Simulation summary

r2SCAN+rVV10 run on ZrNiGe [Pnma], (010) surface plane, 3.9 Å thick film finished: vacuum work function = 4.38 eV